Calculated properties

## ordered W0.5Mo0.5, (001) surface slab, around 9 Å thick, {110} surface in the parent cubic setting
r²SCAN results
DOS within ~0.2 eV of EF: 0.762 states/eV per atom